crystal	symmetry	case	theory	average transverse strain [%]
Cd4S2SeTe	R3m	under uniaxial strain of +0.75% in the [1-100] direction	DFT-r2SCAN	-0.264
rhombohedral alite (Ca3SiO5)	-	under uniaxial strain of +1% in the [0001] direction	DFT-r2SCAN	-0.206
PdCu4	I4/m	+1.5% uniaxial strain along [001]	DFT-r2SCAN	-0.617
Mg5Se2Te3	I-4m2	under uniaxial strain of -0.8% in the [001] direction	DFT-r2SCAN	0.318
Sr4SnTe5	I4/mmm	under uniaxial strain of +1.5% in the [001] direction	DFT-r2SCAN	-0.158
Sc2InGaN4	R3m	+2.4% uniaxial strain along [0001]	DFT-PBEsol	-0.423
Co2NiGe2	R3m	under uniaxial strain of +1.6% in the [11-20] direction	DFT-r2SCAN	-0.617
r-BN	-	under uniaxial strain of -1.5% in the [11-20] direction	r²SCAN+rVV10	0.144
1T-HfSe2	P-3m1	under uniaxial strain of -0.5% in the [11-20] direction	r²SCAN+D3(BJ)	0.092
alpha-quartz GeO2	-	under uniaxial strain of +1.6% in the [1-100] direction	DFT-r2SCAN	-0.391
Mg2SSe	P-4m2	under uniaxial strain of +1.2% in the [001] direction	DFT-r2SCAN	-0.481
anatase HfO2	-	under uniaxial strain of -2% in the [001] direction	DFT-r2SCAN	0.590
3R-AgGaO2	-	under uniaxial strain of +1% in the [11-20] direction	DFT-HSE06	-0.222
CuAu-I ordered InGaAs2	P-4m2	under uniaxial strain of +2% in the [001] direction	DFT-r2SCAN	-0.642
CaAuSb	P63mc	-1.2% uniaxial strain along [1-100]	DFT-r2SCAN	0.473
CdInPSe	R3m	under uniaxial strain of -1.5% in the [0001] direction	DFT-r2SCAN	0.411
Pt2Te	P6_3/mmc	under uniaxial strain of +4.5% in the [1-100] direction	DFT-r2SCAN	-1.724
monoclinic AlNbO4	-	under uniaxial strain of +1.5% in the [010] direction	DFT-r2SCAN	-0.380
Hf2TaSe4Te2	P3m1	+0.5% uniaxial strain along [1-100]	r²SCAN+D3(BJ)	-0.102
Sc3Pd2Ni	P4/mmm	under uniaxial strain of -3% in the [110] direction	DFT-r2SCAN	1.033
Nb4Co3Ir	I4/mmm	under uniaxial strain of -3% in the [110] direction	DFT-r2SCAN	1.369
TiMo3Se2Te6	P3m1	under uniaxial strain of -2% in the [1-100] direction	r²SCAN+rVV10	0.477
Al4PAs2Sb	P-42m	under uniaxial strain of -1.2% in the [110] direction	DFT-r2SCAN	0.291
Pd2Si3	P63/mmc	-1.2% uniaxial strain along [0001]	DFT-r2SCAN	0.365
Hf4PtPd	P4/mmm	under uniaxial strain of -1.2% in the [001] direction	DFT-r2SCAN	0.411
CaZnOS	P6_3mc	under uniaxial strain of +1.5% in the [11-20] direction	DFT-r2SCAN	-0.466
delafossite PdCoO2	R-3m	+1% uniaxial strain along [0001]	DFT-r2SCAN	-0.279
InGaS2	R3m	-1% uniaxial strain along [0001]	r²SCAN+D3(BJ)	0.102
Ba4Ge3O10	I4/mmm	under uniaxial strain of +0.75% in the [110] direction	DFT-HSE06	-0.147
YScIn2N4	R-3m	under uniaxial strain of -0.8% in the [0001] direction	DFT-PBEsol	0.173
InGaP2	P3m1	-1.5% uniaxial strain along [1-100]	DFT-r2SCAN	0.365
WMoS3Se	P3m1	under uniaxial strain of +3.6% in the [0001] direction	r²SCAN+D3(BJ)	-0.095